Calculated properties

1. Zn at the coincidence interface of Mo(110) with Ta-terminated WC-type TaN(0001), most stable site, one solute atom per 1.05 nm², matched at 15:14 surface cells, rotated by 0.4°, TaN strained by 1.4% and -0.7%: DFT (r2SCAN) (remark: an idealized interface, with no sites tried inside the TaN) shortest Zn-Mo distance from the solute 2.70 Å, shortest Zn-Ta distance from the solute 2.74 Å, Bader charge of the Zn solute -0.26 e, Voronoi volume of the Zn solute 16.3 Å³